## BaAu11Ga (space group C2/m)
r2SCAN meta-GGA results
n(Ba 5p) per atom summed over filled states: 6.0
occupied Ba 5p band centre relative to EF: -13.53 eV
n(Au 5d) per atom summed over filled states: 9.8
occupied Au 5d band centre relative to EF: -4.39 eV
n(Ga 4s) per atom summed over filled states: 1.4
occupied Ga 4s band centre relative to EF: -7.10 eV